First-principles data

r2SCAN+rVV10 predicts that RbMo2SbO8 [C2/c] has a heat of formation of -2.01 eV/atom.
r2SCAN+D4 gives lanthanum sulfochloride [P4/nmm] a heat of formation of -2.67 eV/atom.
r2SCAN+rVV10 predicts that Na3AuO [Pm-3m] has a heat of formation of -0.90 eV/atom.
r2SCAN gives LaBi2Te2I5 [Pm] a heat of formation of -0.94 eV/atom.
r2SCAN+rVV10 gives Ca2BeI4Br2 [Cm] a heat of formation of -1.52 eV/atom.
r2SCAN+rVV10 gives BiCuHgSe3 [Pc] a heat of formation of -0.27 eV/atom.
optB86b-vdW gives cadmium hydroxide fluoride [Pmn21] a heat of formation of -1.58 eV/atom.
r2SCAN+rVV10 predicts that caesium chromium triiodide [C2/c] has a heat of formation of -1.09 eV/atom.